First-principles data

Within transition-state theory on r2SCAN+rVV10, the etch step (*O)3SiF + CF2(g) → (*O)2SiF-CF2-*O (CF2 inserting into the Si-O back bond) on amorphous SiO$_2$ with an areal fluorine density of 4.1 atoms/nm² (at a site with one Si that starts bonded to F at 1.56, O at 1.61, O at 1.62 and O at 1.64 Å, whose 1.62 Å bond breaks, 1.45 nm² cell) (remark: this method missed its lab check on barriers; one patch of a glass that a learned potential made; one site of one small amorphous model; the surface is metastable, as it has a lower form) is found to have a common logarithm of the rate in s⁻¹ per empty site for crossing the barrier from the gas at 1 Torr and 25 °C of -5.0, a common logarithm of the rate in s⁻¹ per empty site for crossing the barrier from the gas at 1 Torr and 250 °C of -2.5, a common logarithm of the rate in s⁻¹ per empty site for crossing the barrier from the gas at 1 Torr and 600 °C of -1.0, a log₁₀[k(25 °C)/s⁻¹] for reaction from the adsorbed complex of 0.4, a log₁₀[k(250 °C)/s⁻¹] for reaction from the adsorbed complex of 4.9 and a log₁₀[k(600 °C)/s⁻¹] for reaction from the adsorbed complex of 7.3. Within transition-state theory on r2SCAN+rVV10, the etch step (*Ge)2(*GeH)GeBr + HBr(g) → (*Ge)2GeBr2 + *GeH2 (HBr breaking the Ge-Ge dimer bond) on hydrogen-passivated Ge(100)-2×1 surface with one hydrogen atom on each dimer atom (1.28 nm² cell) (remark: this method missed its lab check on barriers) is found to have a common logarithm of the rate in s⁻¹ per empty site for crossing the barrier from the gas at 1 Torr and 25 °C of -14.0, a common logarithm of the rate in s⁻¹ per empty site for crossing the barrier from the gas at 1 Torr and 250 °C of -6.7, a common logarithm of the rate in s⁻¹ per empty site for crossing the barrier from the gas at 1 Torr and 600 °C of -2.6, a log₁₀[k(25 °C)/s⁻¹] for reaction from the adsorbed complex of -8.0 and a log₁₀[k(250 °C)/s⁻¹] for reaction from the adsorbed complex of 0.8.